According to r²SCAN with spin–orbit coupling, electrons as charge carriers in AgGaGeSe₄ (space group I4̄, No. 82) has a Seebeck coefficient at 900 K (doping 1e+18 per cm³) of -484 μV/K, a Seebeck coefficient at 900 K (doping 1e+19 per cm³) of -297 μV/K, a Seebeck coefficient at 900 K (doping 1e+20 per cm³) of -170 μV/K and a Seebeck coefficient at 900 K (doping 1e+21 per cm³) of -104 μV/K.

At the r²SCAN level, LaCuO₂ (space group P6₃/mmc, No. 194) (at 300 kelvin) shows a cubic forces at classical thermal displacements percent of harmonic of 20, a four phonon percent of heat carrying phonons scattering of 13 and a tunnelling percent of conductivity of 1.

At the r²SCAN level, SrPtIn (space group Pnma, No. 62) shows a rms displacement along one axis at 298 K (Sr) of 0.100 Å, a rms displacement along one axis at 298 K (Pt) of 0.099 Å and a rms displacement along one axis at 298 K (In) of 0.096 Å.

At the r²SCAN with spin–orbit coupling level, electrons as charge carriers in strontium diselenite (SrSe₂O₅) (space group P1̄, No. 2) shows a highest power factor over relaxation time (300 K) of 6.0 ×10¹⁰ W/(m K² s), a highest power factor over relaxation time (600 K) of 7.3 ×10¹⁰ W/(m K² s) and a highest power factor over relaxation time (900 K) of 7.3 ×10¹⁰ W/(m K² s).